DFT results

AsLaNZn in P63mc, #186 by DFT (r2SCAN) => colour CIELAB (L*) 52, colour CIELAB (a*) 18, colour CIELAB (b*) 14, colour CIELAB (C*) 23
GaGe2Pd7 in I4/mmm, #139 by DFT (r2SCAN) => colour CIELAB (L*) 82, colour CIELAB (a*) 1, colour CIELAB (b*) 6, colour CIELAB (C*) 6